Computed values

Formula & Symmetry & Case & Method & Result \\
\hline
Cu$_{2}$ZnZrSe$_{4}$ & I$\bar{4}$2m & +3% shear strain between [001] and [100] & LDA & energy relative to the unstrained cell 0.705 meV/atom; shear stress 0.359 GPa \\
MgV$_{2}$O$_{6}$ (magnesium metavanadate) & C2/m & - & HSE06+BSE & binding energy of the lowest direct exciton 1.751 eV; energy of the lowest bright exciton 2.551 eV \\